First-principles data

With r²SCAN, we obtain for TiMnOs2 (Fm-3m) a bulk modulus K of 251 GPa.

Calculations on TiTa5Re10N24 (P-1) with r²SCAN yield a density of 11.90 g/cc, a ΔE vs. competing phases of 26 meV per atom, an atomization energy per atom of 6.42 eV per atom and an electronic density of states at the Fermi level N(E_F) of 0.13 per eV per atom.

With r²SCAN, we obtain for the (0001) surface of ScGe4Te2 (R-3m) a surface energy per unit area of 0.37 J m-2.

Calculations on Mg4Ni3O8 (I4/mmm) with HSE06 yield a net magnetization of 0.00 μ_B/atom.

Calculations on Y2AuGaO5 (P31m) with r²SCAN yield a formation energy from the elements of -2.74 eV per atom.

With r²SCAN+rVV10, we obtain for Sr7Sn10As12 (P2/m) a mean specific surface energy of the Wulff polyhedron of 0.48 J m-2, a largest {hkl} Wulff area fraction of 35 %, an equilibrium crystal shape (ECS) flatness of 1.5, an elongation of the equilibrium crystal shape of 1.07, a sphericity of the equilibrium crystal shape of 0.84 and an E_form (5 nm NP) of -0.631 eV per atom.

Calculations on LiCa15In31GeO64 (R3m) with r²SCAN yield a volume of 14.2 Å^3/atom.

Calculations on CoPt2Sn3Te3 (Pca21) with r²SCAN yield an elastic shear modulus of 50 GPa and a tensile modulus of 129 GPa.

With r²SCAN+U, we obtain for NaNi2Al2Ge2SbO12 (C2) a formation energy from the elements of -2.13 eV per atom.

With HSE06, we obtain for Na2HgGeS4 (I-4) a calculated energy gap of 2.94 eV.

Calculations on CoNiPt2 (P4/mmm) with r²SCAN yield a formation energy from the elements of -0.13 eV per atom.

Calculations on Hf2ZrIn2N2 (P63/mmc) (no spin) with r²SCAN yield a density of 10.12 g/cc, an atomization energy per atom of 5.80 eV per atom and an electronic density of states at the Fermi level N(E_F) of 0.633 per eV per atom.